Calculated properties

tetragonal BiPd<sub>12</sub>Mn<sub>3</sub> (P4/mmm) | DFT-r2SCAN | elastic constant (C11) 204 GPa | elastic constant (C12) 134 GPa | elastic constant (C13) 136 GPa | elastic constant (C33) 197 GPa | elastic constant (C44) 73.1 GPa | elastic constant (C66) 70.9 GPa
orthorhombic Rh<sub>3</sub>V (Pmmn) | DFT-r2SCAN | nearest neighbours (Rh–Rh) 2.63 Å | nearest neighbours (V–Rh) 2.64 Å
monoclinic AgPt<sub>2</sub>Pd<sub>8</sub> (C2/m) | DFT-r2SCAN | magnetisation 0.22 T | spin polarisation at Fermi level -46 %
trigonal Mn<sub>3</sub>Hf (P3m1) | DFT-r2SCAN | states at the Fermi level per eV per atom of its element (Hf 5d) 0.62 | states at the Fermi level per eV per atom of its element (Mn 3d) 0.44
MgZrCuAu (F-43m) | DFT-r2SCAN | plasma frequency 4.23 eV | rms Fermi velocity 5.36 ×10⁵ m/s | resistivity times mean free path 15.7 ×10⁻¹⁶ Ω m²
CaMgSe2 (R-3m) | DFT-r2SCAN | nearest neighbours (Mg–Se) 2.78 Å | nearest neighbours (Ca–Se) 2.93 Å
monoclinic MoSbO<sub>5</sub> (P2<sub>1</sub>/c) | r2SCAN+U | energy above hull 89 meV/atom | density 5.64 g/cm³ | formation energy with spin-orbit coupling -1.675 eV/atom
CsRbTcO4 (P21/m) | DFT-r2SCAN | energy above hull 25 meV/atom | cohesive energy 4.55 eV/atom | density 4.25 g/cm³
tetragonal Al<sub>4</sub>FeSc<sub>2</sub>Si<sub>2</sub> (I4/mmm) | DFT-r2SCAN | electrons per atom (filled shells, Sc 3d) 2.0 | band centre from the Fermi level (filled shells, Sc 3d) -2.10 eV | electrons per atom (filled shells, Fe 3d) 7.2 | band centre from the Fermi level (filled shells, Fe 3d) -1.78 eV | electrons per atom (filled shells, Al 3p) 2.1 | band centre from the Fermi level (filled shells, Al 3p) -4.09 eV
cubic Ta<sub>3</sub>AlN<sub>4</sub> (Pm-3m) | DFT-HSE06 | theoretical band gap 0.00 eV
BeSnCl4 (Pmn21) | r2SCAN+rVV10 | electron mass (along a) 0.44 m_e | electron mass (along c) 1.6 m_e | electron mass (along b) 4.0 m_e
BaPb2BrF5 (P4/nmm) | r2SCAN with spin–orbit coupling | valence spin splitting 0.00 meV | valence spin splitting coefficient α 0.00 eV Å | conduction spin splitting 0.00 meV | conduction spin splitting coefficient α 0.00 eV Å
monoclinic C<sub>5</sub>H<sub>3</sub>Br<sub>2</sub>Cl<sub>2</sub>HgN (P2<sub>1</sub>/c) | r2SCAN+rVV10 | nearest neighbours (C–H) 1.08 Å | nearest neighbours (C–N) 1.33 Å | nearest neighbours (C–C) 1.39 Å | nearest neighbours (C–Cl) 1.72 Å | nearest neighbours (Hg–Br) 2.50 Å
V2MoSe4S2 (P3m1) | r2SCAN+rVV10 | hole mass (in the ab plane) 1.1 m_e | hole mass (along c) 4.2 m_e
AgRhF5 (C2/c) | DFT-HSE06 | theoretical least direct gap 0.50 eV
Zr2ZnGa2 (Fdd2) | DFT-r2SCAN | mean Bader charge (Zr) 1.30 e | mean Bader charge (Zn) -0.62 e | mean Bader charge (Ga) -0.99 e